Simulation summary

We ran ωB97X-D3(BJ) on gaseous CoF(CO)2 (name: dicarbonylfluorocobalt) and found that its interatomic distance d(Co-F) is 1.797 Å, its center–ligand internuclear distance R(Co–C) is 1.884 Å, its bond angle ∠(C–Co–C) is 100 degrees and its bond angle ∠(C–Co–F) is 130 degrees.